Formula & Space group & Case & Method & Remark & Result \\
\hline
Hg6TeS5 & P1 & - & DFT-PBEsol & - & formation energy -0.14 eV/atom \\
FeNaO6I (11-20) & P312 & 10.0 Å slab & HISS & - & electron affinity 7.49 eV \\
ZnSr2NSb & P2_1/m & neutral Sb antisite on the Zn site (Sb_Zn), 30-site supercell, all Δμ = 0 relative to the elemental phases & r²SCAN+D3(BJ) & doubtful: it includes the strain energy of another functional's geometry & ΔEf 1.62 eV \\
InY2La (100) & I-4m2 & 9.5 Å slab & vdW-DF-cx & doubtful: it includes the strain energy of another functional's geometry & surface energy γ 1.20 J/m2 \\
PdNb3 (010) & Cmmm & 4.4 Å slab & DFT-PBEsol & - & surface energy γ 2.29 J/m2 \\
W3TaS3Se5 & Pm & neutral Se antisite on the S site (Se_S) (site 1 of 3), calculated in a cell of 24 atoms & rVV10 & - & average DOS within approximately ±0.4 eV of the Fermi level 0.323 states/eV per atom \\
AuW (110) & Pm-3m & 18.1 Å slab & optB88-vdW & - & vacuum work function 5.04 eV \\
stannite-type AZTS & - & Pb replacing Ag (Pb_Ag), 1/8 substitution & revTPSS & doubtful: it includes the strain energy of another functional's geometry & substitution energy E_sub 0.41 eV \\